First-principles data

compound; symmetry; functional; result
Fe2Ni3Al; #65; r²SCAN; enthalpy of formation -0.25 eV per atom
Ca2Al2SnSi6O18(OH)2·2H2O; #14; r²SCAN; "per-atom electron population of the occupied H(1s) states 0.3; occupied H 1s band center relative to the valence band maximum -6.51 eV; per-atom electron population of the occupied Si(3p) states 0.9; occupied Si 3p band center relative to the valence band maximum -4.35 eV; per-atom electron population of the occupied O(2p) states 5.2; occupied O 2p band center relative to the valence band maximum -2.67 eV"